When Zr3CoNi (C2/m) is calculated with DFT-r2SCAN, the electric field gradient (EFG) V_zz at cobalt nuclei is -3.57 ×10²¹ V/m², the η_Q(Co) is 0.49, the magnitude of C_Q(Co) is 36.3 MHz, the max. NQR freq. (Co) is 7.58 MHz, the electric field gradient (EFG) V_zz at nickel nuclei is -2.17 ×10²¹ V/m² and the η_Q(Ni) is 0.11.
We ran DFT-r2SCAN on Rb₃Tl₃SnO₈ (#166) and found that its electric field gradient (EFG) V_zz at tin nuclei is 5.32 ×10²¹ V/m² and its η_Q(Sn) is 0.00.
We ran r²SCAN+U on Cs₂InV₂F₇ (#139) and found that its electric field gradient (EFG) V_zz at cesium nuclei is 2.25 ×10²¹ V/m², its η_Q(Cs) is 0.00, its magnitude of C_Q(Cs) is 0.186 MHz, its max. NQR freq. (Cs) is 0.040 MHz, its electric field gradient (EFG) V_zz at indium nuclei is 0.176 ×10²¹ V/m² and its η_Q(In) is 0.00.
When Hf₂ZnN (#166) is calculated with DFT-r2SCAN, the electric field gradient (EFG) V_zz at hafnium nuclei is 10.9 ×10²¹ V/m², the η_Q(Hf) is 0.00, the magnitude of C_Q(Hf) is 888 MHz, the max. NQR freq. (Hf) is 190 MHz, the electric field gradient (EFG) V_zz at zinc nuclei is -11.0 ×10²¹ V/m² and the η_Q(Zn) is 0.00.
When Mg3GeTe4 (I-42m) is calculated with r²SCAN+rVV10, the electric field gradient (EFG) V_zz at germanium nuclei is -0.154 ×10²¹ V/m², the η_Q(Ge) is 0.00, the magnitude of C_Q(Ge) is 0.729 MHz, the max. NQR freq. (Ge) is 0.121 MHz, the electric field gradient (EFG) V_zz at tellurium nuclei is 12.0 ×10²¹ V/m² and the η_Q(Te) is 0.06.
When BaPb₂Ti₂O₇ (#155) is calculated with DFT-r2SCAN, the electric field gradient (EFG) V_zz at barium nuclei is -3.92 ×10²¹ V/m², the η_Q(Ba) is 0.00, the magnitude of C_Q(Ba) is 22.3 MHz, the max. NQR freq. (Ba) is 11.2 MHz, the electric field gradient (EFG) V_zz at lead nuclei is -29.7 ×10²¹ V/m² and the η_Q(Pb) is 0.00.
When SrAg₂Au₁₀ (#69) is calculated with DFT-r2SCAN, the electric field gradient (EFG) V_zz at strontium nuclei is 0.36 ×10²¹ V/m², the η_Q(Sr) is 0.95, the magnitude of C_Q(Sr) is 2.63 MHz, the max. NQR freq. (Sr) is 0.404 MHz, the electric field gradient (EFG) V_zz at silver nuclei is 7.85 ×10²¹ V/m² and the η_Q(Ag) is 0.71.
We ran DFT-r2SCAN on Ti2TaW6 (C2/m) and found that its electric field gradient (EFG) V_zz at titanium nuclei is -1.27 ×10²¹ V/m², its η_Q(Ti) is 0.83, its magnitude of C_Q(Ti) is 7.57 MHz, its max. NQR freq. (Ti) is 1.50 MHz, its electric field gradient (EFG) V_zz at tantalum nuclei is 10.7 ×10²¹ V/m² and its η_Q(Ta) is 0.51.
We ran DFT-r2SCAN on YCo₂RuC (#123) and found that its electric field gradient (EFG) V_zz at yttrium nuclei is 4.39 ×10²¹ V/m², its η_Q(Y) is 0.00, its electric field gradient (EFG) V_zz at cobalt nuclei is -1.85 ×10²¹ V/m², its η_Q(Co) is 0.04, its magnitude of C_Q(Co) is 18.8 MHz and its max. NQR freq. (Co) is 4.03 MHz.
We ran DFT-r2SCAN on Y₃Mg₂Pd₂CuAl (#38) and found that its electric field gradient (EFG) V_zz at aluminum nuclei is -0.50 ×10²¹ V/m², its η_Q(Al) is 0.74, its magnitude of C_Q(Al) is 1.76 MHz and its max. NQR freq. (Al) is 0.487 MHz.
When RhAs₂ (#14) is calculated with DFT-r2SCAN, the electric field gradient (EFG) V_zz at rhodium nuclei is 6.14 ×10²¹ V/m² and the η_Q(Rh) is 0.88.
We ran DFT-r2SCAN on BiCu₃Se₄ (#31) and found that its electric field gradient (EFG) V_zz at bismuth nuclei is 0.84 ×10²¹ V/m², its η_Q(Bi) is 0.38, its magnitude of C_Q(Bi) is 8.61 MHz and its max. NQR freq. (Bi) is 1.42 MHz.
When ordered Zr₀.₂Ti₀.₈Ru (#123) is calculated with DFT-r2SCAN, the electric field gradient (EFG) V_zz at zirconium nuclei is -0.18 ×10²¹ V/m², the η_Q(Zr) is 0.00, the magnitude of C_Q(Zr) is 0.769 MHz and the max. NQR freq. (Zr) is 0.231 MHz.
We ran DFT-r2SCAN on Ag2AuBi (P4/mmm) and found that its electric field gradient (EFG) V_zz at silver nuclei is -2.00 ×10²¹ V/m², its η_Q(Ag) is 0.78, its electric field gradient (EFG) V_zz at bismuth nuclei is -16.5 ×10²¹ V/m², its η_Q(Bi) is 0.00, its magnitude of C_Q(Bi) is 169 MHz and its max. NQR freq. (Bi) is 28.1 MHz.
When YNiZnSi₂ (#119) is calculated with DFT-r2SCAN, the electric field gradient (EFG) V_zz at zinc nuclei is -1.21 ×10²¹ V/m², the η_Q(Zn) is 0.00, the magnitude of C_Q(Zn) is 3.56 MHz, the max. NQR freq. (Zn) is 1.07 MHz, the electric field gradient (EFG) V_zz at silicon nuclei is 1.40 ×10²¹ V/m² and the η_Q(Si) is 0.86.
We ran DFT-r2SCAN on NaPdGaO₄ (#74) and found that its electric field gradient (EFG) V_zz at sodium nuclei is -0.60 ×10²¹ V/m², its η_Q(Na) is 0.88, its magnitude of C_Q(Na) is 1.51 MHz, its max. NQR freq. (Na) is 0.849 MHz, its electric field gradient (EFG) V_zz at gallium nuclei is -5.58 ×10²¹ V/m² and its η_Q(Ga) is 0.97.
When ScAgAl2 (P4/mmm) is calculated with DFT-r2SCAN, the electric field gradient (EFG) V_zz at scandium nuclei is 0.05 ×10²¹ V/m², the η_Q(Sc) is 0.00, the magnitude of C_Q(Sc) is 0.281 MHz, the max. NQR freq. (Sc) is 0.060 MHz, the electric field gradient (EFG) V_zz at silver nuclei is 0.41 ×10²¹ V/m² and the η_Q(Ag) is 0.00.
We ran r²SCAN+rVV10 on Dy6FeTe2 (P-62m) and found that its electric field gradient (EFG) V_zz at iron nuclei is -0.61 ×10²¹ V/m², its η_Q(Fe) is 0.00, its electric field gradient (EFG) V_zz at tellurium nuclei is -7.12 ×10²¹ V/m² and its η_Q(Te) is 0.00.
We ran DFT-r2SCAN on Y4AgInO (Cmcm) and found that its electric field gradient (EFG) V_zz at silver nuclei is 20.1 ×10²¹ V/m², its η_Q(Ag) is 0.05, its electric field gradient (EFG) V_zz at indium nuclei is 1.86 ×10²¹ V/m², its η_Q(In) is 0.71, its magnitude of C_Q(In) is 34.7 MHz and its max. NQR freq. (In) is 5.54 MHz.
When K₄ZnPu₃O₁₂ (#229) is calculated with r²SCAN+U, the electric field gradient (EFG) V_zz at potassium nuclei is 0.40 ×10²¹ V/m², the η_Q(K) is 0.82, the magnitude of C_Q(K) is 0.577 MHz, the max. NQR freq. (K) is 0.319 MHz, the electric field gradient (EFG) V_zz at zinc nuclei is -1.45 ×10²¹ V/m² and the η_Q(Zn) is 0.09.
When PbAs₂O₆ (#162) is calculated with DFT-r2SCAN, the electric field gradient (EFG) V_zz at oxygen nuclei is -11.7 ×10²¹ V/m², the η_Q(O) is 0.78, the magnitude of C_Q(O) is 7.21 MHz and the max. NQR freq. (O) is 1.98 MHz.
We ran r²SCAN+U on K4Cu4OCl10 (C2/c) and found that its electric field gradient (EFG) V_zz at oxygen nuclei is 2.53 ×10²¹ V/m², its η_Q(O) is 0.33, its magnitude of C_Q(O) is 1.56 MHz and its max. NQR freq. (O) is 0.460 MHz.
When Ba3NiZn2 (Pnma) is calculated with DFT-r2SCAN, the electric field gradient (EFG) V_zz at nickel nuclei is 2.27 ×10²¹ V/m², the η_Q(Ni) is 0.20, the magnitude of C_Q(Ni) is 8.87 MHz and the max. NQR freq. (Ni) is 4.47 MHz.
When Ca₂YRh₄Sb₃ (#115) is calculated with DFT-r2SCAN, the electric field gradient (EFG) V_zz at calcium nuclei is 0.91 ×10²¹ V/m², the η_Q(Ca) is 0.29, the magnitude of C_Q(Ca) is 0.903 MHz, the max. NQR freq. (Ca) is 0.192 MHz, the electric field gradient (EFG) V_zz at yttrium nuclei is 8.08 ×10²¹ V/m² and the η_Q(Y) is 0.00.
When Hf₂BiAs (#160) is calculated with DFT-r2SCAN, the electric field gradient (EFG) V_zz at bismuth nuclei is -2.50 ×10²¹ V/m², the η_Q(Bi) is 0.00, the magnitude of C_Q(Bi) is 25.5 MHz, the max. NQR freq. (Bi) is 4.25 MHz, the electric field gradient (EFG) V_zz at arsenic nuclei is 0.62 ×10²¹ V/m² and the η_Q(As) is 0.00.
We ran r²SCAN+rVV10 on C₁₅H₁₄Cl₂CuN₆O₂ (#2) and found that its electric field gradient (EFG) V_zz at copper nuclei is -16.4 ×10²¹ V/m², its η_Q(Cu) is 0.40, its magnitude of C_Q(Cu) is 87.2 MHz and its max. NQR freq. (Cu) is 44.7 MHz.
We ran DFT-r2SCAN on Cu₁₃Si₂ (#2) and found that its electric field gradient (EFG) V_zz at silicon nuclei is 1.28 ×10²¹ V/m² and its η_Q(Si) is 0.47.
We ran DFT-r2SCAN on FePdAl2 (P4/mmm) and found that its electric field gradient (EFG) V_zz at iron nuclei is 3.50 ×10²¹ V/m², its η_Q(Fe) is 0.00, its electric field gradient (EFG) V_zz at palladium nuclei is -2.07 ×10²¹ V/m², its η_Q(Pd) is 0.00, its magnitude of C_Q(Pd) is 33.1 MHz and its max. NQR freq. (Pd) is 9.92 MHz.
When C₁₅H₁₇NO₂ (#2) is calculated with r²SCAN+rVV10, the electric field gradient (EFG) V_zz at nitrogen nuclei is -5.42 ×10²¹ V/m², the η_Q(N) is 0.16, the magnitude of C_Q(N) is 2.68 MHz and the max. NQR freq. (N) is 2.12 MHz.
When CsTlHI₃ (#63) is calculated with r²SCAN+rVV10, the electric field gradient (EFG) V_zz at cesium nuclei is 4.46 ×10²¹ V/m², the η_Q(Cs) is 0.60, the magnitude of C_Q(Cs) is 0.370 MHz, the max. NQR freq. (Cs) is 0.076 MHz, the electric field gradient (EFG) V_zz at thallium nuclei is -19.4 ×10²¹ V/m² and the η_Q(Tl) is 0.18.
We ran DFT-r2SCAN on InZr₃F₁₅ (#167) and found that its electric field gradient (EFG) V_zz at indium nuclei is -0.80 ×10²¹ V/m², its η_Q(In) is 0.00, its magnitude of C_Q(In) is 14.9 MHz, its max. NQR freq. (In) is 2.49 MHz, its electric field gradient (EFG) V_zz at zirconium nuclei is -4.31 ×10²¹ V/m² and its η_Q(Zr) is 0.54.
We ran DFT-r2SCAN on ZrCo₃Ga₂ (#164) and found that its electric field gradient (EFG) V_zz at zirconium nuclei is -1.01 ×10²¹ V/m², its η_Q(Zr) is 0.20, its magnitude of C_Q(Zr) is 4.30 MHz and its max. NQR freq. (Zr) is 1.28 MHz.